DFT results

Q: What does PBEsol give for monoclinic Cu2AgAuGa4O8 [C2/m]?
A: The calculated electronic band gap is 0.68 eV.

Task: estimate the r²SCAN result for a Zn dopant on a Mn site (Zn_Mn) in monoclinic Na3Mn2SbO6 [C2/m] (substitution level 1/6).
Answer: energy of substitution 0.72 eV

Q: What does TPSS give for a sheet of CrPd2O6?
A: The WF is 7.32 eV.

Task: estimate the optB86b-vdW result for a neutral Te monovacancy (V_Te) (next to 1 S, 3 Sb and 2 Te) in triclinic InSb3S2Te4 [P1] (30-atom supercell, elemental reference states) (remark: doubtful: it includes the strain energy of another functional's geometry).
Answer: defect formation energy 1.27 eV

Task: estimate the PBEsol result for trigonal TlMnVCl6 (thallium manganese vanadium chloride) [P312].
Answer: net spin moment 0.78 μ_B/atom

Task: estimate the optPBE-vdW result for Ge substituting for C in rock-salt TaC [Fm-3m] (1 in 27).
Answer: energy of substitution 4.19 eV

Q: What does PBEsol give for Ga substituting for Cu in MnPtCu2 [I4/mmm] (6.25% Ga)?
A: The DOS near EF (about ±0.4 eV) is 0.410 states/eV per atom, the spin polarization near EF is -17.03 %, the net spin magnetization integrated over the cell is 32.4 Bohr magnetons and the maximum site-projected spin moment is 3.670 Bohr magnetons.

Q: What does r²SCAN give for a Sb dopant on a Ge site (Sb_Ge) in rhombohedral LaYGeSe [R3m] (substitution level 1/7)?
A: The a-axis lattice constant is 4.288 Å, the c-axis length is 21.00 Å, the average bond length at the dopant site (6 nearest neighbors) is 3.091 Å and the relative change in volume per atom is 1.009 %.

Q: What does PET-MAD-S 1.6 (machine-learned potential) give for a neutral Te monovacancy (V_Te) (site 2 of 2) in trigonal Cd7HgS6Te2 [P3m1] (48-atom supercell, elemental reference states)?
A: The defect formation energy is 1.75 eV.

Task: estimate the r²SCAN result for hexagonal AgAuAl2O4 (silver gold aluminum oxide) [P-6m2].
Answer: a-axis lattice constant 2.890 Å and c-axis length 12.24 Å

Q: What does PBEsol give for a Te dopant on a Br site (Te_Br) (next to 3 Mn) in a sheet of PbMn2Br6 (lead manganese bromide) (substitution level 1/18)?
A: The WF is 5.28 eV.

Measurements on CdSe (P63mc) find a band gap of 1.8 eV (hexagonal).
Task: estimate the PBEsol+D3(BJ) result for wurtzite CdSe [P63mc].
Answer: calculated largest spacing between adjacent energy levels near the Fermi level 0.651 eV and calculated energy of the lowest unoccupied state relative to the highest occupied state 0.651 eV

Q: What does HSE06 give for a (1 0 0) slab of orthorhombic Cd2Zn3S4Se [Imm2] (slab thickness = 3.9 Å)?
A: The calculated electronic band gap is 3.31 eV.

Q: What does r²SCAN give for monoclinic Y2Cr2CSi2 [C2/m]?
A: The DOS near EF (about ±0.2 eV) is 0.363 states/eV per atom.

Q: What does MEAM (force field) give for tetragonal MnFe3 intermetallic [I4/mmm]?
A: The volume per atom is 11.9 A^3/atom.

Q: What does HSE06 give for a neutral Ga monovacancy (V_Ga) (site 4 of 4) in orthorhombic Ti3Ga5 intermetallic [Pmmm] (in the gallium-rich limit, using a cell of 32 atoms) (remark: doubtful: it includes the strain energy of another functional's geometry)?
A: The defect formation energy is 1.98 eV.

Q: What does PET-OMat-S (machine-learned potential) give for a (10-10) slab of hexagonal ScIrGa intermetallic [P-62m] (slab thickness = 12.1 Å)?
A: The surface energy σ is 1.42 J m⁻².

Q: What does PBEsol give for the (010) surface of Li2PbGeS3Se [Cm] (9.2 Å film)?
A: The calculated minimum vertical band gap is 2.125 eV.

Task: estimate the r²SCAN result for a neutral Y monovacancy (V_Y) in tetragonal YZnRhGe2 (yttrium zinc rhodium germanide) [I-4m2] (25-atom supercell, elemental reference states).
Answer: defect formation energy 4.19 eV

Task: estimate the r²SCAN result for a neutral Ti monovacancy (V_Ti) in tetragonal Ti2Ru3Ga intermetallic [P4/mmm] (24 atoms/cell).
Answer: DOS near EF (about ±0.4 eV) 0.630 states/eV per atom

Task: estimate the HSE06 result for a neutral Mg monovacancy (V_Mg) (next to 1 Ga, 10 Mg and 1 Zn) in hexagonal Mg14ZnGa intermetallic [P-6m2] (48 atoms/cell) (remark: doubtful).
Answer: DOS near EF (about ±0.4 eV) 0.309 states/eV per atom

Task: estimate the PBEsol result for a (11-20) slab of hexagonal IrB (iridium boride) [P-6m2] (slab thickness = 10.6 Å).
Answer: DOS near EF (about ±0.2 eV) 0.460 states/eV per atom

Task: estimate the PBEsol result for a neutral O monovacancy (V_O) (site 3 of 5) in orthorhombic BaUSi2O8 [Cmcm] (24 atoms/cell).
Answer: net spin magnetization integrated over the cell 2 Bohr magnetons

Task: estimate the r²SCAN result for hexagonal LaPt2Zn3 intermetallic [P6/mmm].
Answer: DOS near EF (about ±0.4 eV) 0.453 states/eV per atom

Q: What does PBEsol give for an Ag dopant on a Ta site (Ag_Ta) in cubic KTaO3 (potassium tantalum oxide) [Pm-3m] (dopant: Ag, 12.5%) (remark: doubtful: the moment doesn't fit the electron count, so bands are partly filled on this k-mesh)?
A: The net spin magnetization integrated over the cell is 0.694 Bohr magnetons and the maximum site-projected spin moment is 0.164 Bohr magnetons.

Q: What does BEEF-vdW give for a neutral H interstitial defect (H_i) in monoclinic La2PtSi2 (lanthanum platinum silicide) [C2/m] (30-atom supercell, elemental reference states) (remark: doubtful: it includes the strain energy of another functional's geometry)?
A: The defect formation energy is -0.55 eV.

Q: What does r²SCAN give for a (1 1 0) slab of tetragonal Pb3Sn2SeTe4 [I4/mmm] (slab thickness = 6.3 Å)?
A: The CBM depth below vacuum is 3.37 eV.

Q: What does PBEsol give for a neutral Al monovacancy (V_Al) (site 1 of 3) in orthorhombic PtAgCuAl3 intermetallic [Pmm2] (24-atom supercell, elemental reference states) (remark: doubtful)?
A: The defect formation energy is 2.52 eV.

Q: What does BEEF-vdW give for orthorhombic Ag6Cu intermetallic [Immm]?
A: The calculated electronic band gap is 0.00 eV.

Q: What does PBEsol give for orthorhombic CoNi3Cu2 intermetallic [Pmn21]?
A: The formation enthalpy is 0.07 eV atom⁻¹.

Task: estimate the r²SCAN result for an I dopant on a S site (I_S) (next to 2 Be) in monoclinic MgBe2S3 (magnesium beryllium sulfide) [Cc] (substitution level 1/18).
Answer: a-axis lattice constant 6.318 Å, b-axis length 11.09 Å, c-axis length 6.200 Å, average bond length at the dopant site (2 nearest neighbors) 2.554 Å and relative change in volume per atom 2.030 %

Experimentally, Co2B (I4/mcm) has a band gap of 0 eV (a metal, no gap).
Q: What does HISS give for tetragonal Co2B (cobalt boride) [I4/mmm]?
A: The calculated electronic band gap is 0.00 eV.